r2SCAN+rVV10 gives VSnS4 (P-3m1, trigonal) a largest local spin magnetic moment μ_spin of 1.280 Bohr magnetons. r²SCAN gives rhombohedral iron(III) fluoride (R-3c, rhombohedral) a largest local spin magnetic moment μ_spin of 4.211 Bohr magnetons. Measurements on FeF3 (R-3c) find an ordered moment of 4.45 μB (rhombohedral, for Fe, neutron diffraction).